Calculated properties

Formula; Space group; Method; Remark; Result
trigonal Br6 Ca1 Li1 Y1; P-31c; r2SCAN+rVV10; -; "hole effective mass mh* in the (001) plane 6.7 m_0; effective hole mass along the crystallographic c axis 0.71 m_0"
monoclinic Sb1 Se1 Te2 Y4; P2/m; r2SCAN+rVV10; -; "minimum yttrium–selenium bond distance d_min 2.89 Å; minimum yttrium–antimony bond distance d_min 2.99 Å; minimum yttrium–tellurium bond distance d_min 3.08 Å"
tetragonal Cu12 Ga1 Ge3; P4/mmm; r2SCAN; -; "spectral width of the hyperbolic regime 0.00 eV; average interband dielectric loss factor ε″ over the 800–2500 nm band 32"
monoclinic Ca1 Co1 O8 P2; C2/m; r2SCAN+U; -; "logarithmic volume derivative of the magnetic moment 1.83; bulk modulus (K) 55.5 GPa"
tetragonal ordered SrIn0.5Ga0.5; P4/mmm; r2SCAN; metallic, and in good metals electrons carry most of the heat; "K/μ 1.15; longitudinal elastic wave velocity (vl) 3.55 km s⁻¹; transverse sound velocity 2.25 km s⁻¹; average speed of sound 2.48 km s⁻¹; T_Debye 233 K; minimum lattice thermal conductivity 0.45 W/m·K"
monoclinic Cu4 O12 P3; C2/c; r2SCAN; -; "minimum phosphorus–oxygen bond distance d_min 1.50 Å; minimum copper–oxygen bond distance d_min 1.90 Å"
hexagonal Ga2 Ni3 Y1; P6/mmm; r2SCAN; -; "imaginary dielectric function ε2 (interband only) at 0.5 eV 52; imaginary dielectric function ε2 (interband only) at 0.75 eV 47; imaginary dielectric function ε2 (interband only) at 1 eV 27; imaginary dielectric function ε2 (interband only) at 1.25 eV 21; imaginary dielectric function ε2 (interband only) at 1.5 eV 17; imaginary dielectric function ε2 (interband only) at 2 eV 8.7"
hexagonal Au1 Bi1 C2 Zr4; P-6m2; r2SCAN; -; "L* 76; color coordinate a* 1; b* 10; C* value in CIELAB color space 10"